DFT results

With DD-RSH-CAM, we obtain for a Mg interstitial (Mg_i) in YAG (Y3Al5O12) (remark: a lower state may be missing; a less sure level; the host's gap may be too wide; this method missed its lab check) a (+/2+) charge transition level above the VBM of 6.88 eV, a (+/2+) charge transition level below the CBM of 1.20 eV, a (0/+) charge transition level above the VBM of 7.97 eV and a (0/+) charge transition level below the CBM of 0.12 eV.
With DD-r²SCAN, we obtain for Li on Al's site next to a vacancy of N in wurtzite AlN (P63mc) (in its lowest form at each charge) (remark: not checked against measurements) a relaxation volume at charge +1, Fermi level at the top of the valence band of 8.0 Å³, a trace of the relaxation volume tensor for q = +1, EF at the CBM of 15.0 Å³, a biaxial strain coefficient of the formation energy ((001) plane, tensile strain positive) in charge state +1, Fermi energy at the valence-band maximum of -117 meV/%, a rate of change of the formation energy with uniaxial-stress tensile strain along [100], q = +1, Fermi energy at the valence band edge, lowest value over orientations of -53 meV/% and a maximum strain derivative of the defect formation energy over orientations, uniaxial tension along [100], charge state +1, Fermi level at the VBM of -36 meV/%.
Calculations on trimethoxy(propyl)silane adsorbed on Si(100)-(2×1):H with one H per dimer atom (supercell area of 1.18 nm²) with optB88-vdW//r²SCAN+rVV10 (remark: not checked against measurements) yield a molecular E_ads, negative for exothermic adsorption of -0.71 eV.
Calculations on an O atom (neighbours Ga at 1.91 Å (which has 5 O), Zn at 2.08 Å (4 O), Zn at 2.09 Å (4 O), In at 2.21 Å (6 O); 2.25 Å from the defect) at an O vacancy (charge +2; the missing O was bonded to 1 In, 1 Ga and 2 Zn; nearest metals Zn at 1.7 Å, In at 2.3 Å, Ga at 2.5 Å, Zn at 3.1 Å and Zn at 3.3 Å) in amorphous In-Ga-Zn oxide (In:Ga:Zn = 1:1:2) (1 eV broadening, energy scale calibrated to ZnO's measured peak) with LAK with a full core hole on r²SCAN geometries (remark: such values missed their lab check; a learned potential made the glass; includes a lasting rearrangement of the glass) yield an oxygen K-edge photoabsorption onset (defined by σ reaching 0.25 Mb) of 532.00 eV, an E_centroid (O K-edge XAS, 528–548 eV) of 538.50 eV, an E_peak (O K-edge XAS, peak 1 of 4) of 533.5 eV, an O K-edge absorption peak energy (2nd of 4 peaks) of 536.3 eV, a position of the 3rd of 4 oxygen K-edge X-ray absorption peaks of 543.2 eV and an O K-edge XANES peak energy (peak 4 of 4) of 545.7 eV.